DFT results

transition-state theory on optB88-vdW//r²SCAN+rVV10 run on fluorine-functionalized amorphous HfO₂ at a coverage of 6.7 F/nm², reaction F* + Hf(NEtMe)4 → NEtMe* + HfF(NEtMe)3 (Hf(NEtMe)4 = tetrakis(ethylmethylamido)hafnium), lateral cell area 1.19 nm², under 10 Pa of gas (remark: r2SCAN+rVV10 missed its lab check on sticking probabilities; a higher saddle may lie on the way; crowded by its periodic images; one patch of a glass that a learned potential made; the product can fall back, so it assumes a further step that takes 1 s; the slab has a lower form) finished: log₁₀ of the net reaction rate per surface site (s⁻¹) at 150 °C, side reactions ignored = -3.9, log₁₀ of the net reaction rate per surface site (s⁻¹) at 250 °C, side reactions ignored = 0.4, log₁₀ of the net reaction rate per surface site (s⁻¹) at 350 °C, side reactions ignored = 3.6, log₁₀ of the net reaction rate per surface site (s⁻¹) at 450 °C, side reactions ignored = 3.9
transition-state theory on r²SCAN+rVV10 run on bare (0001) face of ruthenium, reaction [C8H17S]* + Ru(EtCp)2 → EtCp* + [C8H17S]Ru(EtCp) (Ru(EtCp)2 = bis(ethylcyclopentadienyl)ruthenium) at a full inhibitor layer of 1-octanethiol (bound by OctSH → C8H17S* + ½ H2; 5.7 per nm²), lateral cell area 1.57 nm², under 10 Pa of gas (remark: not checked against measurements; an inhibitor lifts off the surface, over an unknown barrier; from a constrained structure, not a true saddle; the final products' energy is unknown; with estimated vibrations) finished: log₁₀ of the net reaction rate per surface site (s⁻¹) at 150 °C, side reactions ignored = -89.6, log₁₀ of the net reaction rate per surface site (s⁻¹) at 250 °C, side reactions ignored = -72.8, log₁₀ of the net reaction rate per surface site (s⁻¹) at 350 °C, side reactions ignored = -61.3
transition-state theory on rev-vdW-DF2//r²SCAN+rVV10 run on bare (111) face of copper, reaction Ru(tmm)(CO)3 → Ru(tmm)(CO)2* + CO* (Ru(tmm)(CO)3 = tricarbonyl(trimethylenemethane)ruthenium) at a full inhibitor layer of 1,2,4-triazole (bound by triazole → C2H2N3* + ½ H2; 5.4 per nm²), lateral cell area 1.48 nm², under 10 Pa of gas (remark: not checked against measurements; a spectator ligand has slipped on or left its metal; the inhibitors move aside, over an unknown barrier; with estimated vibrations) finished: log₁₀ of the net reaction rate per surface site (s⁻¹) at 150 °C, side reactions ignored = -24.3, log₁₀ of the net reaction rate per surface site (s⁻¹) at 250 °C, side reactions ignored = -19.9, log₁₀ of the net reaction rate per surface site (s⁻¹) at 350 °C, side reactions ignored = -16.8
transition-state theory on r²SCAN+rVV10 run on amorphous Al2O3 with 7.2 OH per nm², reaction ZnEt2 → ZnEt* + Et* (ZnEt2 = diethylzinc), 1.11 nm² cell, gas at 10 Pa (remark: this method missed its lab check on sticking probabilities; an approximate top, which may be no true saddle; one patch of a glass that a learned potential made; other bonds change too; the product can fall back, so it assumes a further step that takes 1 s; the slab has a lower form; with estimated vibrations) finished: log₁₀ of the net reaction rate per surface site (s⁻¹) at 150 °C, side reactions ignored = -11.5, log₁₀ of the net reaction rate per surface site (s⁻¹) at 250 °C, side reactions ignored = -12.0, log₁₀ of the net reaction rate per surface site (s⁻¹) at 350 °C, side reactions ignored = -12.3, log₁₀ of the net reaction rate per surface site (s⁻¹) at 450 °C, side reactions ignored = -12.5
transition-state theory on rev-vdW-DF2//r²SCAN+rVV10 run on bare Mo(110), reaction C2F3O* → CF3* + CO* at a full inhibitor layer of CF3COOH (bound by CF3COOH → C2OF3* + O* + ½ H2; 3.9 per nm²), 1.54 nm² cell (remark: r2SCAN+rVV10 missed its lab check on layers' densities and losses; faster ways of decomposing weren't searched; the product can fall back, so it assumes a further step that takes 1 s; the products may lie far above their lowest places; with estimated vibrations) finished: log₁₀ of the net reaction rate per surface site (s⁻¹) at 150 °C, side reactions ignored = -15.9
transition-state theory on ωB97M-V//r²SCAN+rVV10 run on Ge(100) (2×1) reconstructed surface with every dimer atom capped by one H, reaction PH2(tBu) → PH(tBu)* + H* (PH2(tBu) = (tert-butyl)phosphine), lateral cell area 1.28 nm², under 10 Pa of gas (remark: r2SCAN+rVV10 missed its lab check on sticking probabilities; the product can fall back, so it assumes a further step that takes 1 s) finished: log₁₀ of the net reaction rate per surface site (s⁻¹) at 150 °C, side reactions ignored = -12.2, log₁₀ of the net reaction rate per surface site (s⁻¹) at 250 °C, side reactions ignored = -10.0, log₁₀ of the net reaction rate per surface site (s⁻¹) at 350 °C, side reactions ignored = -10.1, log₁₀ of the net reaction rate per surface site (s⁻¹) at 450 °C, side reactions ignored = -10.5
transition-state theory on r²SCAN+rVV10 run on a-SiO₂ slab with 4.1 surface OH per nm², reaction O-[C5H10F3Si]* + MoCl5 → O-MoCl4* + [C5H10F3Si]Cl at a full inhibitor layer of (dimethylamino)dimethyl(3,3,3-trifluoropropyl)silane (bound by SiMe2(C2H4CF3)(NMe2) + H* → SiC5H10F3* + C2H7N; 2.1 per nm²), lateral cell area 1.45 nm², under 10 Pa of gas (remark: not checked against measurements; one patch of a glass that a learned potential made; the slab has a lower form; with estimated vibrations) finished: log₁₀ of the net reaction rate per surface site (s⁻¹) at 250 °C, side reactions ignored = -16.8, log₁₀ of the net reaction rate per surface site (s⁻¹) at 400 °C, side reactions ignored = -13.2, log₁₀ of the net reaction rate per surface site (s⁻¹) at 550 °C, side reactions ignored = -10.9
transition-state theory on rev-vdW-DF2//r²SCAN+rVV10 run on clean (100) surface of TiN, reaction [C3H3N2]* + Ru(tmm)(CO)3 → [C3H3N2]Ru(tmm)(CO)2* + CO (Ru(tmm)(CO)3 = tricarbonyl(trimethylenemethane)ruthenium) at a full inhibitor layer of imidazole (bound by imidazole → C3H3N2* + ½ H2; 3.9 per nm²), less one molecule per cell,, lateral cell area 1.78 nm², under 10 Pa of gas (remark: not checked against measurements; an unconfirmed saddle; with estimated vibrations) finished: log₁₀ of the net reaction rate per surface site (s⁻¹) at 150 °C, side reactions ignored = -5.2, log₁₀ of the net reaction rate per surface site (s⁻¹) at 250 °C, side reactions ignored = -4.7, log₁₀ of the net reaction rate per surface site (s⁻¹) at 350 °C, side reactions ignored = -4.3
transition-state theory on ωB97M-V//r²SCAN+rVV10 run on β-Si₃N₄(0001) slab with coverages of 6.0 nm⁻² for Si-H and 6.0 nm⁻² for NH, reaction Si-H* + RuCp2 → Si-Ru(C5H5)* + CpH (RuCp2 = bis(cyclopentadienyl)ruthenium), lateral cell area 1.50 nm², under 10 Pa of gas (remark: r2SCAN+rVV10 missed its lab check on sticking probabilities; a lower path may exist) finished: log₁₀ of the net reaction rate per surface site (s⁻¹) at 150 °C, side reactions ignored = -28.5, log₁₀ of the net reaction rate per surface site (s⁻¹) at 250 °C, side reactions ignored = -23.1, log₁₀ of the net reaction rate per surface site (s⁻¹) at 350 °C, side reactions ignored = -19.4, log₁₀ of the net reaction rate per surface site (s⁻¹) at 450 °C, side reactions ignored = -16.7
transition-state theory on r²SCAN+rVV10 run on bare W(110), reaction [C2H5O]* + HfCl4 → Cl* + [C2H5O]HfCl3 at a full inhibitor layer of (3-aminopropyl)triethoxysilane (bound by APTES → SiC7H18NO2* + C2H5O*; 1.3 per nm²), 1.48 nm² cell, gas at 10 Pa (remark: not checked against measurements; the reference layer relaxed to a lower form; with estimated vibrations) finished: log₁₀ of the net reaction rate per surface site (s⁻¹) at 150 °C, side reactions ignored = -6.8, log₁₀ of the net reaction rate per surface site (s⁻¹) at 250 °C, side reactions ignored = -5.8, log₁₀ of the net reaction rate per surface site (s⁻¹) at 350 °C, side reactions ignored = -5.1
transition-state theory on HSE06-D3(BJ)//r²SCAN+rVV10 run on H-terminated Si₀.₅Ge₀.₅(100)-(2×1) (one H per dimer atom), reaction Si-H* + HfCp(NMe2)3 → Si-NMe2* + HfH(C5H5)(NMe2)2 (HfCp(NMe2)3 = (cyclopentadienyl)tris(dimethylamido)hafnium), lateral cell area 1.22 nm², under 10 Pa of gas (remark: r2SCAN+rVV10 missed its lab check on sticking probabilities; one random arrangement of the alloy; with estimated vibrations) finished: log₁₀ of the net reaction rate per surface site (s⁻¹) at 150 °C, side reactions ignored = -5.3, log₁₀ of the net reaction rate per surface site (s⁻¹) at 250 °C, side reactions ignored = -4.8, log₁₀ of the net reaction rate per surface site (s⁻¹) at 350 °C, side reactions ignored = -4.4, log₁₀ of the net reaction rate per surface site (s⁻¹) at 450 °C, side reactions ignored = -4.1
transition-state theory on optB88-vdW//r²SCAN+rVV10 run on amorphous Ta2O5 with 4.7 OH per nm², carrying the product of O-H* + MoCp2H2 → O-MoH(C5H5)2* + H2, reaction MoH(C5H5)2* + H2 → MoH2(C5H5)* + CpH, 1.27 nm² cell, gas at 10 Pa (remark: not checked against measurements; one patch of a glass that a learned potential made; the precursor's own reaction is doubtful; the slab has a lower form) finished: log₁₀ of the net reaction rate per surface site (s⁻¹) at 150 °C, side reactions ignored = -20.2, log₁₀ of the net reaction rate per surface site (s⁻¹) at 250 °C, side reactions ignored = -15.9, log₁₀ of the net reaction rate per surface site (s⁻¹) at 350 °C, side reactions ignored = -12.9, log₁₀ of the net reaction rate per surface site (s⁻¹) at 450 °C, side reactions ignored = -10.7
transition-state theory on rev-vdW-DF2//r²SCAN+rVV10 run on bare NiAl(110), reaction MoO2Cl2 → MoO2Cl2* (between the inhibitors) at a full inhibitor layer of butanethiol (bound by BuSH → C4H9S* + ½ H2; 6.5 per nm²), less one molecule per cell,, 0.92 nm² cell, gas at 10 Pa (remark: not checked against measurements; from a constrained structure, not a true saddle; the adsorbed precursor is ionized, so this holds only at about one per cell; the reference layer relaxed to a lower form; the top may be a constrained point on the way into the layer; with estimated vibrations) finished: log₁₀ of the net reaction rate per surface site (s⁻¹) at 250 °C, side reactions ignored = -3.8, log₁₀ of the net reaction rate per surface site (s⁻¹) at 400 °C, side reactions ignored = -3.1, log₁₀ of the net reaction rate per surface site (s⁻¹) at 550 °C, side reactions ignored = -3.9
transition-state theory on r²SCAN+rVV10 run on bare (111) face of platinum, reaction HfCp(NMe2)3 → C11H22HfN3* + H* (by C-H scission; HfCp(NMe2)3 = (cyclopentadienyl)tris(dimethylamido)hafnium), lateral cell area 1.07 nm², under 10 Pa of gas (remark: this method missed its lab check on sticking probabilities; its electronic state is in doubt; with estimated vibrations) finished: log₁₀ of the net reaction rate per surface site (s⁻¹) at 150 °C, side reactions ignored = 4.1, log₁₀ of the net reaction rate per surface site (s⁻¹) at 250 °C, side reactions ignored = 4.1, log₁₀ of the net reaction rate per surface site (s⁻¹) at 350 °C, side reactions ignored = 4.0, log₁₀ of the net reaction rate per surface site (s⁻¹) at 450 °C, side reactions ignored = 4.0
transition-state theory on r²SCAN+rVV10 run on bare C54 TiSi₂(001) surface, reaction Hf(NMe2)4 → C8H23HfN4* + H* (by C-H scission; Hf(NMe2)4 = tetrakis(dimethylamido)hafnium), lateral cell area 1.57 nm², under 10 Pa of gas (remark: this method missed its lab check on sticking probabilities; assumes that the H is carried off; the slab has a lower form) finished: log₁₀ of the net reaction rate per surface site (s⁻¹) at 150 °C, side reactions ignored = 2.5, log₁₀ of the net reaction rate per surface site (s⁻¹) at 250 °C, side reactions ignored = 3.9
transition-state theory on rev-vdW-DF2//r²SCAN+rVV10 run on OH-terminated a-MoO₃ (4.1 OH/nm²) as a model for molybdenum native oxide, reaction C4H12NOSi* + H2O → C4H13NOSi + OH* at a full inhibitor layer of bis(dimethylamino)dimethylsilane (bound by SiMe2(NMe2)2 + H* → SiC4H12N* + C2H7N; 2.0 per nm²), lateral cell area 1.46 nm², under 10 Pa of gas (remark: r2SCAN+rVV10 missed its lab check on layers' densities and losses; from a constrained structure, not a true saddle; one patch of a glass that a learned potential made; with estimated vibrations) finished: log₁₀ of the net reaction rate per surface site (s⁻¹) at 150 °C, side reactions ignored = -5.0, log₁₀ of the net reaction rate per surface site (s⁻¹) at 250 °C, side reactions ignored = -3.4, log₁₀ of the net reaction rate per surface site (s⁻¹) at 350 °C, side reactions ignored = -2.3, log₁₀ of the net reaction rate per surface site (s⁻¹) at 450 °C, side reactions ignored = -1.5